## monoclinic Au$_{4}$Ag (space group C2/m, no. 12), +1.5% uniaxial strain along [010]
PBEsol results
DOS within ~0.2 eV of E$_{F}$: 0.269 states/eV per atom
strain energy per atom: 0.646 meV/atom
longitudinal stress in uniaxial tension (+) or compression (−): 0.876 GPa

## orthorhombic ordered Hf$_{0.75}$Ti$_{0.25}$C (space group Cmmm, no. 65)
PBE results
DOS within ~0.2 eV of E$_{F}$: 0.143 states/eV per atom

## orthorhombic PdNi$_{2}$ (space group Immm, no. 71), -2% biaxial strain in the (010) plane
PBEsol results
DOS within ~0.2 eV of E$_{F}$: 1.611 states/eV per atom
spin polarization ratio near the Fermi energy: -79.05 %
maximum local spin moment: 0.703 μ_B
strain energy per atom: 6.634 meV/atom
mean in-plane stress σ$_{∥}$ (positive = tensile): -4.760 GPa

## monoclinic MnGaSe$_{2}$I (space group P2/m, no. 10)
MS2 results
remark: not the ground state
DOS within ~0.2 eV of E$_{F}$: 0.057 states/eV per atom
spin polarization ratio near the Fermi energy: 20.64 %
maximum local spin moment: 4.433 μ_B

## HfTa2Nb2C5 (space group R-3m), -3% biaxial strain in the (0001) plane
PBEsol results
DOS within ~0.2 eV of E$_{F}$: 0.303 states/eV per atom

## cubic Fe$_{3}$Sn (space group Fm-3m, no. 225)
WC results
DOS within ~0.2 eV of E$_{F}$: 0.852 states/eV per atom
⟨v$_{F}$⟩: 3.306 10⁵ m/s
spin polarization ratio near the Fermi energy: -31.61 %
maximum local spin moment: 2.535 μ_B
expt.: Fe3Sn (D0_19, P63/mmc): ordered moment = 2.27 μB (for Fe, 77 K)

## tetragonal Nb$_{2}$HfCN$_{2}$ (space group I4/mmm, no. 139)
RPBE results
DOS within ~0.2 eV of E$_{F}$: 0.426 states/eV per atom

## CoPt2Ni2Si4 (space group P3m1), -0.5% uniaxial strain along [0001]
PBEsol results
DOS within ~0.2 eV of E$_{F}$: 0.481 states/eV per atom
strain energy per atom: 0.236 meV/atom
longitudinal stress in uniaxial tension (+) or compression (−): -0.855 GPa